First-principles data

* FeBa$_2$O$_4$ (#139): r²SCAN atomic volume 14.9 A^3/atom
* GaPdHo (#62): r²SCAN modulus of rigidity (G) 26 GPa, modulus of elasticity 71 GPa